First-principles data

With harmonic transition-state theory on optB88-vdW//rev-vdW-DF2, we obtain for the dissociation of adsorbed RhCl₃ into adsorbed RhCl₂ and Cl on C₂H₅-precovered Al/Rh-terminated RhAl(110) (4.9 C₂H₅/nm²) (1.01 nm² cell) (remark: the same calculation in rev-vdW-DF2 missed its lab check on clean surfaces' barriers; the layer rearranges into a higher form than its reference, and a lower one may exist; may be too fast, as any rise to the separated fragments isn't counted; further bonds break past the saddle) a log10 k_fwd (s⁻¹) at 200 °C of 9.9, a log10 k_fwd (s⁻¹) at 300 °C of 10.6, a log10 k_fwd (s⁻¹) at 400 °C of 11.0 and a log10 of the reactive sticking coefficient at 300 °C, neglecting site blocking by the layer of 0.0.
With r2SCAN+rVV10, we obtain for the etch step (*Ge)2(*GeF)SiF + F2(g) → (*Ge)(*GeF)SiF2 + *GeF (F2 breaking the Si-Ge back bond) on Si₀.₅Ge₀.₅(100)-2×1 with one F saturating the dangling bond of each dimer atom (at the Si that starts bonded to F at 1.59, Ge at 2.38, Ge at 2.38 and Ge at 2.46 Å, whose 2.38 Å bond breaks, 1.22 nm² cell) (remark: its k-points omit Γ, so the gap may be too wide; one random arrangement of the alloy) a slab HOMO energy vs. vacuum before the reaction step of -7.05 eV, a lowest unoccupied level of the slab relative to the vacuum level before reaction of -5.64 eV, a slab HOMO energy vs. vacuum after reaction, with any gas-phase product removed of -7.18 eV and a lowest unoccupied orbital energy ε_LUMO of the slab relative to E_vac (post-step, any volatile product removed) of -5.61 eV.
With ωB97M-V/SMD//B3LYP-D4, we obtain for the aqueous cleavage of the Si-O bond of Si(OH)2F-OH by HO2⁻ (keeping its O-O bond) (3 further explicit waters, etchant at 1 mol/L, associative path) (remark: this method missed its lab check) a gas-phase electronic contribution to ΔG‡ at 25 °C of 25.6 kJ mol⁻¹, a continuum solvation correction ΔΔG_solv to the free-energy barrier at 25 °C of 40.1 kJ mol⁻¹, a vibrational zero-point term in the activation Gibbs energy at T = 25 °C of -7.4 kJ mol⁻¹, a thermal correction to ΔH‡ at 25 °C (ZPE not included) of -0.4 kJ mol⁻¹ and a -TΔS term in the Gibbs free energy barrier at 25 °C of 0.1 kJ mol⁻¹.
Calculations on a bilayer of GaSe-type Ga2SSe (Se-Ga-Ga-S from the bottom) on SnS2 midway between AbC AccA and AbC BaaB stacking (sites lettered from the bottom, anions in capitals, strained to a common lattice) with DFT-LDA (remark: not checked against measurements) yield an energy relative to AbC AccA stacking of 21.56 meV per unit cell, an interlayer distance between facing atomic planes of 3.115 angstrom and a potential step (top vacuum minus bottom vacuum) of -132.7 mV.
Calculations on the reaction Ru(acac)2(CO)2* → Ru(acac)2(CO)* + CO* on Ru(0001) precovered with 4.4 C2H5 per nm² (1.59 nm² cell, acac: acetylacetonate) with harmonic transition-state theory on r2SCAN+rVV10//rev-vdW-DF2 (remark: the same calculation in rev-vdW-DF2 missed its lab check on clean surfaces' barriers; the layer rearranges into a higher form than its reference, and a lower one may exist; the search may have missed a lower arrangement of the layer; any barrier to entering the layer is left out; may be too fast, as any rise to the separated fragments isn't counted) yield a log10 of the reactive sticking coefficient at 300 °C, neglecting site blocking by the layer of 0.0.
Calculations on an isolated 1.24 nm thick (100) slab of Co1 Si2 (Fm3̄m) (9 atomic layers, both faces Si-terminated, with 7.1 O atoms/nm² adsorbed in an ordered layer on the top face, 300 K, current along [011]) with PBEsol on rescaled r2SCAN geometries (remark: not checked against measurements) yield a width-normalized ballistic conductance of 9.61 G₀/nm, a G_ballistic/A of 0.600 ×10¹⁵ S/m², a ballistic conductance per area normalized to the bulk value of 0.747, a (σ/τ)/(σ/τ)_bulk at equal constant τ of 0.483, a percentage of ballistic conductance carried by majority-spin electrons of 52 % and a ballistic conductance normalized to the clean-film value in the same crystallographic direction of 0.717.
Calculations on the ligand transfer F* + CCl4 → Cl* + CFCl3, which hands Cl to a top Hf atom (originally bonded to 5 F and 3 O) on HfO₂(1̄11) (monoclinic, fluorinated surface, 18.3 F/nm²) (1.31 nm² cell) with r2SCAN+rVV10 (remark: not checked against measurements; other bonds change too; the product has a lower form; the starting site has a lower form; the surface is metastable, as it has a lower form) yield an overall reaction energy, separated reactants to separated products of 1.03 eV and an energy to desorb the gaseous product of 0.61 eV.
Calculations on an O atom (bonded to 1 In, 1 Ga and 2 Zn; 3.72 Å from the defect) at an O vacancy holding one H (charge -1; as H on metal; the missing O was bonded to 1 Ga and 2 Zn; nearest metals Zn at 1.2 Å, Zn at 1.8 Å, Ga at 1.9 Å, Zn at 3.3 Å and Ga at 3.8 Å) in a-InGaZnO₄ (low density, 5.53 g/cc) with r2SCAN meta-GGA (remark: such values missed their lab check; a learned potential made the glass; it may ionize in a larger cell; metals trap two of the electrons, and in HSE06 such forms are almost never as stable as charge +1) yield a ¹⁷O quadrupolar coupling constant C_Q of -3.05 MHz and an asymmetry ηQ of the quadrupole coupling tensor of 0.61.
With HSE06+D3(BJ), we obtain for an O dangling bond (backed by three Hf) with added H near the interface of amorphous HfO2 on monolayer MoS2 (1.5 Å into the amorphous HfO2 from interface 2) (remark: one site in one model; the defect moves or rebonds away from this site; a lower structure may be missing; not checked against measurements) an atomic H binding energy (positive if bound), EF at the VBM of single-layer MoS₂ of 4.18 eV.
Calculations on a P–vacancy defect pair (P_Si–V_Si) in zircon-type ZrSiO₄ (in its lowest form at each charge) with HSE06 hybrid DFT (remark: not checked against measurements) yield a lowest principal value of the force dipole tensor at defect charge q = -3, Fermi level at the top of the valence band (positive when it dilates the crystal) of 14.9 eV, a middle eigenvalue of the elastic dipole tensor, charge state -3, EF at the valence band maximum (positive for lattice expansion) of 15.2 eV and a maximum principal elastic dipole, charge -3, EF − E_VBM = 0 (positive for expansion) of 20.9 eV.
Calculations on O vacancy with added S near the amorphous HfO₂/amorphous In₂O₃ interface (5.4 Å into the amorphous HfO2 from interface 1) with r2SCAN meta-GGA (remark: one site in one model; a metastable level in HSE06; the defect moves or rebonds away from this site; a nearby site is lower; a lower state of another sort isn't counted; includes a wider rearrangement of the stack; an unsure charge correction; its depth differs with its charge; the same calculation in HSE06 missed its lab check) yield a +5/+4 CTL referenced to the VBM of amorphous In₂O₃ of 0.43 eV.
Calculations on the reaction Mo(CH2CHCH2)Cp(CO)2* → Mo(CH2CHCH2)(CO)2* + (Cp)* on Mo(321) precovered with 10.8 NH per nm² (1.67 nm² cell) with optB88-vdW//rev-vdW-DF2 (remark: the same calculation in rev-vdW-DF2 missed its lab check on clean surfaces' barriers; an adsorbed state may be short-lived; it may split as it lands; the path may rise further; only an estimate, as no saddle converged) yield an ETS − EIS, with the adsorbed reactant as initial state of 1.88 eV.
Calculations on a Ga atom (bonded to 5 O at 1.86 to 2.00 Å) in amorphous In-Ga-Zn oxide (In:Ga:Zn = 1:4:1) (defect-free, quenched sample 8) with r2SCAN meta-GGA (remark: such values missed their lab check; a learned potential made the glass) yield a ⁷¹Ga quadrupole coupling C_Q (eQV_zz/h) of -7.2 MHz and an asymmetry ηQ of the quadrupole coupling tensor of 0.51.
With ωB97M-V//r2SCAN+rVV10, we obtain for the reaction Sc(THF)* + THF(g) → Sc(THF)2* at a top Sc atom (originally bonded to 5 F) on five-coordinate site of ScF₃(100) (1.62 nm² cell) (remark: not checked against measurements; a state may be metastable; includes a rearrangement of the surface) a ligand uptake energy (negative = exothermic) of -0.09 eV.
Calculations on an isolated slab with 6 metal-atom layers built from bulk P42/nmc ZrO₂ in the (101) orientation (indexed on a 3.6 × 3.6 × 5.2 Å cell, with 2 H2O taken up on each face, doped with 2 La for Zr and 1 O vacancy per 45 Å² cell, dopants in the outermost cation layer) with r2SCAN+rVV10 (remark: not checked against measurements; includes a lasting rearrangement of the host) yield an avg. effective CN of La of 6.85, an average La bond length of 2.449 angstrom, a ⟨q_Bader⟩ of La of 2.17 e, a shortest interatomic distance d(La–La) of 3.66 angstrom, a smallest separation between lanthanum and a vacant oxygen site of 2.63 angstrom and an avg. bond-vector change (far from dopants) of 0.03 angstrom.
With r2SCAN meta-GGA, we obtain for an O atom (bonded to 3 In and 1 Zn; 3.09 Å from the defect) at an O vacancy (charge +2; the missing O was bonded to 3 In; nearest metals In at 1.9 Å, In at 2.2 Å, In at 2.5 Å, In at 3.0 Å and In at 3.2 Å) in amorphous indium zinc oxide with an atomic In:Zn ratio of 2:1 (remark: not checked against measurements; a learned potential made the glass; without the cell's charged background, about 0.2 eV higher per unit of positive charge; with the core hole its sign may differ) an initial-state contribution to the O 1s binding energy shift from the average over O atoms in the defect-free film of 0.46 eV and a defect-induced initial-state shift in the O 1s binding energy of the same atom of 0.18 eV.
Calculations on Si–N bond cleavage in SiF₃-NHSi(CH₃)₃ (a cluster model of SiCN) by F⁻ in aqueous solution (3 further explicit waters, etchant at 1 mol/L, an alternative to the lowest path found, associative path) with LC-ωPBE-D3(BJ)/SMD//B3LYP-D4 (remark: this method missed its lab check; ωB97M-V's Si-N barriers are far below those from measured etch rates) yield a maximum Gibbs energy rise from the reactants or any minimum to a later transition state at 25 °C of 58.1 kJ mol⁻¹.
Calculations on the appearance of H⁺ from gaseous TeH(NiPr₂) under electron impact (co-products: Te(NiPr₂) + 2 e⁻) with PBE0-D3(BJ)//ωB97X-D3(BJ) (remark: not checked against measurements) yield a thermodynamic threshold energy at 0 K of 15.99 eV.
With HSE06 hybrid DFT, we obtain for O on C's site next to S on C's site in C (Fd-3m) (charge +1, spin 1/2, about Cs symmetry, nucleus: O with 2 C at 1.39 Å, part of the defect, 2.02 Å from the atom with the most spin) a ¹⁷O A_iso of -154 MHz, a ¹⁷O anisotropic hfi parameter (A∥ − a)/2 of -12.5 MHz, an oxygen-17 quadrupole coupling constant (QCC) of -13.4 MHz, an asymmetry of the EFG tensor of 0.76, an atomic spin population (Voronoi partitioning) of 0.088 electrons and a Ns↑ − Ns↓ in the atom's PAW sphere of 0.016 electrons.
Calculations on 2H-CdS (P6₃mc) with I substituting for 2.78% of the S, 5.5×10²⁰ cm⁻³ (periodic array of neutral dopants, at the undoped r2SCAN+rVV10 lattice, no spin-orbit coupling) with LAK on r2SCAN geometries (remark: the same calculation in HSE06 missed its lab check) yield a free-carrier optical mass for light polarised along c (rigid-band host, equal electron concentration) of 0.364 m₀ and an optical effective mass perpendicular to the c axis (undoped host, rigid bands, same electron concentration) of 0.393 m₀.
With PBEsol on HSE06 geometries, we obtain for a Ga–W defect pair (Ga_Hf–W_Hf) in ordered Hf₀.₅Zr₀.₅O₂ (Pc) (polar orthorhombic phase, Hf and Zr in alternate (001) planes, charge -2, spin 3/2, about C1 symmetry, nucleus: W with 6 O at 2.05 to 2.20 Å, part of the defect and with the most spin) (remark: transition-metal guests' couplings missed their lab check; much of the isotropic part may be the PAW potential's error; the PAW potential made test molecules' isotropic parts too large; the orbital term is left out, and may be large; the isotropic part lacks core polarization) an A_iso(¹⁸³W) of -73.5 MHz.
Calculations on the reaction Si-O + H2 → Si-H + H-O of one molecule with one Si-O bond in Si₄O₅N₂ with an amorphous structure (at one 1.63 Å bond picked as typical, with the attacked Si bonded to 2 O and 2 N, and the leaving O to 2 Si at an angle of 152° to the bond) with transition-state theory on r2SCAN+rVV10 (remark: not checked against measurements; a learned potential made the glass; the highest of 2 saddles; no tunnelling or back reaction) yield a log10 of the frequency factor in s⁻¹ at 900 °C, zero-point term included of 8.5.
Calculations on individual Hf atom on a free-standing 1H-WSe₂ membrane with a defect cut from its upper face by removing one W and three Se atoms bonded to it (where it lands from below) with r2SCAN+rVV10 (remark: this method missed its lab check) yield a z − z_mid, with z_mid the mid-plane of the sheet of -0.10 angstrom.
Calculations on the product complex of the gas-phase protolysis Hf(N(CH3)2)3Cp + HCOOH → Hf(N(CH3)2)2(HCOO)Cp + HN(CH3)2 (singlet) with ωB97M-V//ωB97X-D3(BJ) (remark: not checked against measurements) yield a H − H(separated reactants) at 298 K of -158.1 kJ mol⁻¹.